* gas-phase reaction Hf(CH3)2Cp2 + Si(OH)(OSiH3)3 → Hf(CH3)Cp2(OH) + Si(CH3)(OSiH3)3, second reactant: a molecular model of a lone silanol; surface modeled: silica: ωB97X-D3(BJ) reaction entropy at 298 K and 1 bar -18.4 J/(mol K), zero-point contribution to the reaction enthalpy 3.2 kJ/mol
* orthorhombic NiSi2P3 (Imm2), relaxed using the r2SCAN functional, a the shortest axis and b the longest: LAK ballistic conductance per area (across the (111) plane) 0.264 ×10¹⁵ S/m²
* gas-phase ion-pair formation e⁻ + ZnMe(OSiH3) → Zn(OSiH3)⁻ + CH3⁺ + e⁻: CCSD(T)//ωB97X-D3(BJ) (remark: not checked against measurements) thermochemical threshold energy at 0 K 11.06 eV
* interstitial O at the Σ5 (210)[001] symmetric tilt grain boundary in fcc Cu, O boundary coverage Γ = 1/(0.14 nm²), extension normal to the boundary at 0 K with the in-plane lattice clamped, bicrystal with 30 sites, least width 3.6 Å and 12 Å between adjacent boundaries: PBEsol (remark: not checked against measurements; a rearranged structure's, as it gave way in part first, so it may depend much on the loading steps; usually a few % past an instability) ideal tensile strength (the highest normal stress) 12.7 GPa
* fluorinated m-ZrO2(-111) with 18.0 F/nm², reaction Zr* + THF(g) → Zr(THF)* at a top Zr atom (originally bonded to already come out onto the surface, 6.4 Å from its site, and has 6 F), reconstructed surface, 1.33 nm² cell: r²SCAN+rVV10 (remark: not checked against measurements; includes a rearrangement of the surface; the surface has many rebuilt forms, and lower ones may exist; the surface is metastable, as it has a lower form) reaction energy of the ligand's uptake -1.59 eV
* 4H-carborundum (P63mc), nearest-neighbor H_i–Mg_Si pair, 4H polytype, charge +1, spin 1, on the quasi-cubic site of Si, about Cs symmetry, nucleus: Si with 4 C at 1.85 to 1.88 Å, 1.85 Å from the atom with the most spin, mean of 2 alike: HSE06 (remark: the isotropic part lacks core polarization) isotropic ²⁹Si hyperfine coupling a 13.5 MHz, axial ²⁹Si hyperfine coupling b (A∥ = a + 2b) 0.22 MHz
* elementary step *SiCl2N(C(CH3)(NCH3))(CH3) → *SiClN(C(CH3)(NCH3))(CH3) + *Cl over CoSi2(111) (Si-terminated): RPBE//rev-vdW-DF2 (remark: not checked against measurements) reaction energy (each species adsorbed separately) 0.09 eV
* cubic BAs (F-43m), interstitial Li, charge +1, no free-carrier scattering: PBEsol (partly with r²SCAN force constants) + T-matrix and Boltzmann transport (remark: the same calculation in r2SCAN missed its lab check on dopants that give free carriers) lattice thermal conductivity at 300 K (1e17 defects/cm³) 1250 W/(m K), lattice thermal conductivity at 300 K (1e18 defects/cm³) 1180 W/(m K), lattice thermal conductivity at 300 K (1e19 defects/cm³) 813 W/(m K), lattice thermal conductivity at 300 K (1e20 defects/cm³) 307 W/(m K), lattice thermal conductivity at 300 K (1e21 defects/cm³) 116 W/(m K)
* Mo(HBr)(NH)Br adsorbed on the Mo/N-terminated (001) surface of β-Mo2N: rev-vdW-DF2 (remark: this method missed its lab check; the program warned about an electronic state) formation energy (against Mo(s), HBr(g), NH3(g) and H2(g)) -2.18 eV
* M-phase (P21/c) Hf0.5Zr0.5O2 (-101) film with 8 layers of metal ions and vacuum on both sides, lateral cell dimensions optimized, areas counted as cut, Hf and Zr on alternating atomic planes, nothing adsorbed: one-shot HSE06 on r²SCAN+rVV10 orbitals and geometries (remark: not checked against measurements; the k-mesh can miss a band edge) ionisation energy (mean of both faces) 7.67 eV, electron affinity (mean of both faces) 1.83 eV, calculated band gap (counting any surface states) 5.84 eV
* single gas-phase pair of neutral Si and Pd atoms, lowest-lying state found, taken as positive with the positive pole at Pd: scalar-relativistic r²SCAN dipole moment (1.8 Å apart) -0.05 D, dipole moment (2 Å apart) 0.04 D
* zinc-blende GeSi, Cu_i, modeled as ordered, charge state q = +1, no phonon scattering by electrons or holes: PBEsol (partly with r²SCAN force constants) + T-matrix and Boltzmann transport (remark: the same calculation in r2SCAN missed its lab check on dopants that give free carriers; the real, disordered material conducts heat much less well) threshold defect concentration (lowering the lattice thermal conductivity at 300 K by 10%) 1e+18 cm⁻³, threshold defect concentration (lowering the lattice thermal conductivity at 300 K by 50%) 4.8e+19 cm⁻³
* Ru(0001) (clean surface), (cyclopentadienyl)tris(dimethylamido)hafnium adsorbed on a full inhibitor layer of iodoethane (bound by EtI → C2H4* + I* + ½ H2; 2.5 per nm²), A = 1.57 nm², P = 10 Pa: transition-state theory on rev-vdW-DF2//r²SCAN+rVV10 (remark: not checked against measurements; with estimated vibrations) log10 of the equilibrium fractional coverage by the intact molecule, ignoring reactions (250 °C) -8.9
* aqueous-phase ligand substitution [Cu(H2O)6]²⁺ + C7H4O3²⁻ → [Cu(C7H4O3)(H2O)4] + 2 H2O, ligand, in any protonation state: salicylate: ωB97M-V/C-PCM//B3LYP-D4 with no outer waters (remark: the same calculation in ωB97M-V/SMD missed its lab check) log10 of the binding constant at 25 °C 33.8
* H⁻ formation from gaseous SiH3Br by electron-induced ion-pair dissociation, leaving SiH2Br⁺: B2GP-PLYP-D3(BJ)//ωB97X-D3(BJ) (remark: not checked against measurements) thermochemical threshold energy at 0 K 10.99 eV
* alpha-NaHg, r2SCAN-relaxed structure, c < a < b: LAK + Boltzmann transport with a constant relaxation time (remark: the same calculation in r2SCAN missed its lab check on Hall coefficients for a constant mean free path; so anisotropic that a polycrystal's value can lie far from the mean) ordinary weak-field Hall coefficient at 295 K (negative if electron-like) (field along a) -2.10 ×10⁻¹⁰ m³/C, ordinary weak-field Hall coefficient at 295 K (negative if electron-like) (field along b) -2.70 ×10⁻¹⁰ m³/C, ordinary weak-field Hall coefficient at 295 K (negative if electron-like) (field along c) -2.48 ×10⁻¹⁰ m³/C, ordinary weak-field Hall coefficient at 295 K (negative if electron-like) (averaged over directions) -2.42 ×10⁻¹⁰ m³/C
* gas-phase dissociation HfCl3(OtBu) → HfCl2(OtBu) + Cl: r²SCAN-D4//ωB97X-D3(BJ) (remark: not checked against measurements) bond dissociation energy at 0 K 5.31 eV
* TaC(001)/m-HfO2(001)/TaC(001) stack, O atom (bonded to 3 Hf at 2.02 to 2.38 Å and 1 Ta at 2.20 Å; 2.1 Å into the monoclinic HfO2(001) from the electrode's outer plane) in a stack: LAK ΔSCF on r²SCAN geometries (remark: atoms' shifts narrowly missed their lab check; one small model of the interface; the shift's zero is unsure by a few tenths of an eV) core-level O 1s binding-energy shift (relative to the mean line 3 to 5.5 Å from the metal in the monoclinic HfO2(001)) -0.20 eV
* SrTiO3 perovskite, (110) film at -3% biaxial strain, space group Imm2, pseudocubic axes a ≤ b: PBEsol (remark: not checked against measurements) lattice constant a 3.877 Å, lattice constant b 3.877 Å, lattice constant c 3.776 Å, volume per formula unit 56.68 Å³, mean bond angle at the anions that join octahedra 167.4 degrees, largest deviation of a cell angle from 90° 2.9 degrees
* Si4O5N2 (amorphous), reaction Si-N + HF → Si-F + H-N of one molecule with one Si-N bond, site selected for a low-energy activated complex, Si–N distance 1.62 Å, first shell of 3 N and 1 O for the attacked Si and 2 Si for the leaving N, Si–N–Si = 142°: rev-vdW-DF2 on r²SCAN+rVV10 geometries (remark: barely checked against measurements; a learned potential made the glass; probably about 0.2 eV too low, to judge by coupled cluster on molecules; the highest of 3 saddles; the attacked bond doesn't fully break; a higher saddle may lie on the way) transition-state energy (relative to the free gas and the empty glass) -0.22 eV, activation barrier (from the molecule's lowest state beside the bond) 0.27 eV
* aqueous Si(OH)3-OSiH3 + HF2⁻ reaction (Si–O cleavage, SiO2 cluster model), explicit solvation by 3 further H2O, 1 mol dm⁻³ etchant, by an associative mechanism: ωB97M-V/SMD//B3LYP-D4 (remark: this method missed its lab check; the change with temperature is unreliable) Gibbs energy barrier at 80 °C (largest rise from the reactants or any minimum reached first) 55.6 kJ/mol, log10 of the Eyring rate per bond in s⁻¹ (80 °C, 1 mol/L of etchant) 4.6
* chlorinated m-HfO2(-111) (2.3 terminal Cl/nm², 6.9 bridging Cl/nm²), reaction Cl* + SiMe3(NMe2) → NMe2* + SiMe3Cl (SiMe3(NMe2) = (dimethylamino)trimethylsilane), lateral cell area: 1.31 nm²: rev-vdW-DF2//r²SCAN+rVV10 (remark: r2SCAN+rVV10 missed its lab check on barriers; includes the strain of a crowded layer) activation barrier (from the adsorbed state) 2.77 eV, transition-state energy (relative to the separated reactants) 2.31 eV
* Al(N(CH3)2)2(EtCp) adsorbed on Al/Ni-terminated NiAl(110): RPBE//rev-vdW-DF2 (remark: the same calculation in rev-vdW-DF2 missed its lab check) adsorption energy (negative if bound) -0.32 eV, formation energy (against Al(s), CH4(g), NH3(g) and H2(g)) 12.16 eV
* amorphous InGaZnO4 of low density (4.75 g/cm³), Zn atom (neighbours O at 1.85, 1.95 and 2.01 Å; nearest metal In at 2.99 Å; 2.25 Å from the defect) at an O vacancy holding one H (charge 0; as H on metal; the missing O was bonded to 1 In, 1 Ga and 1 Zn; nearest metals In at 1.7 Å, Zn at 2.2 Å, Zn at 3.2 Å, In at 3.4 Å and Ga at 3.4 Å): LAK on r²SCAN geometries (remark: a learned potential made the glass; this form is never the stable one in HSE06) net s spin on the atom (in its PAW sphere) 0.001 electrons, net p spin on the atom (in its PAW sphere) 0.003 electrons, net d spin on the atom (in its PAW sphere) 0.006 electrons
* B1 zirconium mononitride, V_Zr: r²SCAN (remark: not checked against measurements) relaxation volume -3.2 Å³, slope of the formation energy with tensile biaxial strain in the (001) plane 82 meV/%, slope of the formation energy with tensile strain under uniaxial stress along [100] 34 meV/%
* ZrO2 + 9.38 at.% Ba (cation basis), orthorhombic Pbca, antipolar, with 4.69% of O sites empty to balance the dopant charge, zero stress, one Zr29Ba3O61 special quasirandom structure (SQS): r²SCAN (remark: not checked against measurements; the polar phase is strongly distorted) energy relative to the polar Pca21 phase -1.6 meV per formula unit
* Pca2_1 Hf0.5Zr0.5O2:Sn with 6.25% Sn on the cation sublattice and 1.56% uncompensated O vacancies on the O sublattice, zero stress, one Hf15Zr15Sn2O63 SQS supercell, coherent switching, oxygen moving across the cation planes, Pbcm pathway: r²SCAN+rVV10 (remark: not checked against measurements) switching barrier 139.7 meV per formula unit, energy of the reversed state relative to the start, with the dopants left in place 2.0 meV per formula unit, spontaneous polarization (half the charge switched along c) 67.6 μC/cm²
* aqueous-phase ligand substitution [Mn(H2O)6]²⁺ + C4H4O6²⁻ → [Mn(C4H4O6)(H2O)3] + 3 H2O, ligand, in any protonation state: L-tartrate: r²SCAN-D4/SMD//B3LYP-D4 with no outer waters (remark: the same calculation in ωB97M-V/SMD missed its lab check; the method's mean absolute error on like measurements is 8.8 log units) log10 of the binding constant at 25 °C 9.7
* decomposition of surface-bound MoO2Br2 to surface-bound MoOBr2 and oxygen adatom on Mo(321): harmonic transition-state theory on r²SCAN+rVV10//rev-vdW-DF2 (remark: the same calculation in rev-vdW-DF2 missed its lab check on barriers; a pose with a barely broken bond is lower; it probably has a faster way to split; further bonds break past the saddle) log10 of the backward rate constant in s⁻¹ (300 °C, per site at unit coverages) 8.5
* gaseous InCl2(OMe): PBE0-D3(BJ) shortest In-Cl distance (centre to ligand) 2.292 Å, longest In-Cl distance (centre to ligand) 2.310 Å, In-O distance (centre to ligand) 1.957 Å, intrinsic atomic orbital charge on the central In 1.15 e, Bader charge on the central In 1.70 e
* interstitial H in a stack of monoclinic HfO2(010) between Mo(110) electrodes with 5.6 more O per nm², N = 9.4×10¹³ cm⁻², inside the electrode at 3.3 Å from interface 1: r²SCAN (remark: one site in one model; not checked against measurements) formation energy at the electrode's Fermi level (against H2 molecules) 0.41 eV
* *CH2C → *CHC + *H on theta-CuAl2(001) (Al-terminated): rev-vdW-DF2 (remark: not checked against measurements; the surface itself rearranges) reaction energy (each species adsorbed separately) 0.86 eV